Simulation summary

| compound | space group | method | formation energy [eV/atom] |
|---|---|---|---|
| Pb2Si3Ge5 | I-4m2 | DFT-PBEsol | 0.19 |
| Pt3IrSi4 | Cm | PET-OMat-S (machine-learned potential) | -0.70 |
| PbTi3 | P63/mmc | DFT (LDA) | -0.15 |
| Sn2Ge3Se2Te3 | Cm | DFT-PBEsol | -0.21 |
| MnVO4 | Cmmm | DFT-PBEsol | -2.11 |
| LiGaS2 | P3m1 | DFT-PBEsol | -0.91 |
| CaZnCu4O6 | Pmm2 | optB88-vdW | -1.31 |
| TaVP2 | Imm2 | DFT-PBE | -0.87 |